(100)-oriented CaPd4Bi2 surface (P42/mnm), 12.0 Å thick | WC | electron work function: 3.37 eV